DFT results

formula; symmetry; system; observed; method; remark; theoretical smallest direct gap [eV]
MgZnSi2Sb3P; P1, #1; +1.6% uniaxial strain along [001], other dimensions held; -; DFT-PBEsol; -; 0.635
NbCoCuAl; F-43m, #216; -; -; DFT (LDA); doubtful: the gap is so narrow that the bands may be crossed or inverted; 0.663
In3Ga2As5; R3m, #160; -; -; HISS; -; 0.678
GeSi4C5; Imm2, #44; on the lattice of SnSi4C5; -; DFT-PBEsol; -; 1.307
NaLiCdO2; C2/m; +2.25% biaxial strain in the (001) plane, other dimensions held; -; evGW0@r2SCAN; -; 2.655
silver indium telluride; I-42m, #121; +0.5% biaxial strain in the (110) plane; unstrained AgInTe2 (I-42d): smallest direct gap = 1.12 eV (300 K, absorption); DD-r2SCANH; -; 1.955
HfSnPt2Se8; P2/m, #10; +2.4% uniaxial strain along [100]; -; TASK; -; 1.125
KBiO2; C2/c, #15; +3% biaxial strain in the (010) plane; -; hybrid DFT (HSE06); -; 2.685